Rb2LaBiSe4 (space group P2/m, No. 10), substitutional zinc on the bismuth site (ZnBi), sublattice concentration 1/4 by r2SCAN+D3(BJ)-ATM (remark: doubtful: it includes the strain energy of another functional's geometry) => substitution energy 1.54 eV